CH$_{2}$CH$_{2}$NH$_{2}$ on the mixed cobalt/silicon-terminated CoSi$_{2}$ (110) surface by r2SCAN+rVV10//rev-vdW-DF2 (remark: the same calculation in rev-vdW-DF2 missed its lab check) -> formation energy (gas-phase references: CH$_{4}$, NH$_{3}$, H$_{2}$) 0.60 eV
Ti(N(CH3)2)3Cp adsorbed on Si-terminated C54-TiSi2(111) precovered with 13.2 H per nm², periodic surface cell of 1.82 square nanometres by r2SCAN+rVV10//rev-vdW-DF2 (remark: the same calculation in rev-vdW-DF2 missed its lab check on clean surfaces; the search may have missed a lower arrangement of the layer; may include a further rebuilding of the surface) -> E$_{form}$ vs. Ti(N(CH$_{3}$)$_{2}$)3Cp(g) -0.74 eV
CH$_{3}$CH$_{2}$O* on p-cymene-precovered Ru(0001) (0.6 cymene/nm²), 1.59 nm² cell, cymene: p-cymene by r2SCAN+rVV10//rev-vdW-DF2 (remark: the same calculation in rev-vdW-DF2 missed its lab check on clean surfaces) -> formation energy (gas-phase references: CH$_{4}$, H$_{2}$O, H$_{2}$) 0.82 eV
Ni(cyclo[C(CHCH3)CHCHCHCH]) adsorbed on Ni-terminated δ-Ni2Si(100) (axes b < a < c) precovered with 15.3 Si per nm², periodic surface cell of 1.05 square nanometres by RPBE//rev-vdW-DF2 (remark: the same calculation in rev-vdW-DF2 missed its lab check on clean surfaces) -> formation energy relative to Ni(s), CH$_{4}$(g) and H$_{2}$(g) 7.81 eV
atomic Si adsorbed on Si-terminated TaSi2(10-12) precovered with 11.8 Si per nm², periodic surface cell of 1.53 square nanometres by rev-vdW-DF2 (remark: this method missed its lab check on clean surfaces; the surface itself rearranges) -> formation energy ΔE$_{f}$ with respect to gaseous SiH$_{4}$ and H$_{2}$ -0.18 eV, change in E$_{ads}$ with respect to the pristine surface (positive = less strongly bound) 0.16 eV
F on O's site in amorphous In-Zn oxide (In:Zn = 1:3), at an O site originally bonded to Zn at 1.95 Å, Zn at 1.99 Å, Zn at 2.04 Å, In at 2.08 Å, Fermi level at the conduction band minimum, against ½F2 and ½O2 by DD-PBE0 (remark: a learned potential made the glass; not checked against measurements; one site in one model; may include the glass's own relaxation; includes a lasting rearrangement of the glass) -> charged-state formation energy (q = +1) -1.32 eV
AlH(CH$_{2}$CHCH$_{2}$)/Ni$_{2}$Al$_{3}$(10-11) (Al-terminated) by optB88-vdW//rev-vdW-DF2 (remark: the same calculation in rev-vdW-DF2 missed its lab check) -> formation energy relative to Al(s), CH$_{4}$(g) and H$_{2}$(g) 1.45 eV
oxygen interstitial close to the amorphous HfO$_{2}$/amorphous Al$_{2}$O$_{3}$ interface, 3.2 Å into the amorphous HfO2 from interface 2, bonded to 1 Al + 1 Hf + 1 O at charge +2, bonded to 1 Al + 2 Hf at charge -2, Fermi level at the VBM of amorphous HfO2, against O2 molecules by DFT (r2SCAN) (remark: one site in one model; its depth differs with its charge; not checked against measurements) -> ΔH$_{f}$ (q = -2) 2.70 eV